[DFT-HSE06] zinc-blende ZnSe [F-43m], vacancy of Zn, net spin 1 μB at charge +1 and 0 μB at charge 0 (remark: the same atoms are lower as another defect; such energies were too low in their lab check): vertical PL energy, conduction band electron captured by the defect at q = +1 = 2.04 eV, vertical valence-band-to-defect transition energy, initial charge +1 = 0.38 eV
[DFT-r2SCAN] amorphous oxide of In and Zn in the atomic ratio 1:2, O atom (bonded to 1 In and 3 Zn; 3.32 Å from the defect) at an O vacancy holding two H (charge +2; as one H on metal and a hydroxyl; the missing O was bonded to 2 In and 2 Zn; nearest metals Zn at 1.9 Å, In at 2.4 Å, Zn at 2.7 Å, In at 2.7 Å and Zn at 3.1 Å) (remark: such values missed their lab check; a learned potential made the glass): ¹⁷O C_Q = -2.52 MHz, quadrupolar asymmetry parameter ηQ = 0.73